DFT results

* As3 In4 P1 (Pmm2): r2SCAN+rVV10 volume 27 Å³ per atom
* Zn2ScSbO6 (R3), (10-14) surface: r2SCAN (remark: may be polar) surface energy 1.7 J/m²